Simulation summary

With r²SCAN, we obtain for CrGaSe2 (R-3m) a density of 5.63 g/cm3, a decomposition energy (negative if stable) of 160 meV/atom, an E_coh per atom of 3.41 eV atom⁻¹ and an electronic DOS g(EF) of 0.31 per eV per atom.
With PBEsol, we obtain for Cu5S2Cl3 (C2) a density of 4.46 g/cm3, a decomposition energy (negative if stable) of 30 meV/atom and an electronic DOS g(EF) of 0.62 per eV per atom.
Calculations on IrSi2 (Cmce) with rev-vdW-DF2 yield a density of 9.23 g/cm3, a decomposition energy (negative if stable) of 43 meV/atom and an electronic DOS g(EF) of 0.21 per eV per atom.
With r²SCAN, we obtain for AlMnAsSe (R3m) a density of 4.11 g/cm3 and an E_coh per atom of 3.82 eV atom⁻¹.
With vdW-DF3-opt2, we obtain for AlBaSi (P-6m2) a density of 3.91 g/cm3, a decomposition energy (negative if stable) of -30 meV/atom and an electronic DOS g(EF) of 0.54 per eV per atom.
With r²SCAN, we obtain for La2Si2As2P3H (P21) a density of 4.49 g/cm3, a decomposition energy (negative if stable) of 29 meV/atom and an E_coh per atom of 4.36 eV atom⁻¹.
With r2SCAN+rVV10, we obtain for In3Se4 (P-3m1) a density of 5.42 g/cm3, an E_coh per atom of 3.27 eV atom⁻¹ and an electronic DOS g(EF) of 0.464 per eV per atom.
With r²SCAN, we obtain for TiCoTe (F-43m) a density of 7.65 g/cm3, a decomposition energy (negative if stable) of 215 meV/atom, an E_coh per atom of 4.25 eV atom⁻¹ and an electronic DOS g(EF) of 1.15 per eV per atom.
With r2SCAN+U, we obtain for Li3CrP2O8 (C2/m) a density of 3.29 g/cm3 and a decomposition energy (negative if stable) of 13 meV/atom.
Calculations on Hg3As4O8 (P21/c) with r2SCAN+rVV10 yield a density of 6.74 g/cm3 and a decomposition energy (negative if stable) of 77 meV/atom.
With r2SCAN+U, we obtain for MoSnLiF6 (P-31c) a density of 4.34 g/cm3 and a decomposition energy (negative if stable) of 41 meV/atom.
Calculations on Cu21OTe16 (P1) with r²SCAN yield a density of 7.12 g/cm3, a decomposition energy (negative if stable) of 38 meV/atom, an E_coh per atom of 3.27 eV atom⁻¹ and an electronic DOS g(EF) of 0.44 per eV per atom.
With r²SCAN, we obtain for Ir2Os4Hf3Sc3 (P4/mmm) a density of 14.95 g/cm3, a decomposition energy (negative if stable) of 2 meV/atom, an E_coh per atom of 7.35 eV atom⁻¹ and an electronic DOS g(EF) of 0.19 per eV per atom.
Calculations on MgSi9C9 (P3m1) with PBEsol yield a density of 3.18 g/cm3 and a decomposition energy (negative if stable) of 24 meV/atom.
With r²SCAN, we obtain for RuNaO2 (C2/m) a density of 6.02 g/cm3, a decomposition energy (negative if stable) of 62 meV/atom, an E_coh per atom of 4.57 eV atom⁻¹ and an electronic DOS g(EF) of 0.11 per eV per atom.
With r²SCAN, we obtain for Ce2Lu10Pt3Al2Sn7O42 (P-3m1) a density of 8.71 g/cm3, a decomposition energy (negative if stable) of 47 meV/atom and an E_coh per atom of 6.03 eV atom⁻¹.
With r2SCAN+rVV10, we obtain for Sn2Li2S3 (C2/m) a density of 3.87 g/cm3, a decomposition energy (negative if stable) of 45 meV/atom and an E_coh per atom of 3.67 eV atom⁻¹.
With r²SCAN, we obtain for Co4Na3As4 (I-43m) a density of 5.51 g/cm3, a decomposition energy (negative if stable) of -3 meV/atom, an E_coh per atom of 3.39 eV atom⁻¹ and an electronic DOS g(EF) of 0.46 per eV per atom.
Calculations on Bi2CaTe4 (R-3m) with r2SCAN+rVV10 yield a density of 6.67 g/cm3, a decomposition energy (negative if stable) of 23 meV/atom and an E_coh per atom of 3.19 eV atom⁻¹.
With r²SCAN, we obtain for ScLuLi2CO2 (P21/m) a density of 6.00 g/cm3, a decomposition energy (negative if stable) of 29 meV/atom and an E_coh per atom of 5.55 eV atom⁻¹.
Calculations on Ag9Ti4C3 (R-3m) with r²SCAN yield a density of 8.29 g/cm3, an E_coh per atom of 4.59 eV atom⁻¹ and an electronic DOS g(EF) of 0.311 per eV per atom.
Calculations on HgSn6 (Cmcm) with r2SCAN+rVV10 yield a density of 6.72 g/cm3 and an E_coh per atom of 3.02 eV atom⁻¹.
Calculations on Cu2AgPSe4 (Pmn21) with r²SCAN yield a density of 5.54 g/cm3, a decomposition energy (negative if stable) of 0 meV/atom and an E_coh per atom of 3.21 eV atom⁻¹.
With r2SCAN+rVV10, we obtain for C12H11BNF3 (P1) a density of 1.42 g/cm3, a decomposition energy (negative if stable) of 439 meV/atom and an E_coh per atom of 4.90 eV atom⁻¹.